DFT results

C4 Cr1 Si1 Ti2 (P3m1) / MACE-MPA-0 (machine-learned potential) / mean atomic volume 11.8 Å^3/atom
gadolinium trifluoride (P6_3/m) / r²SCAN / mean atomic volume 14.1 Å^3/atom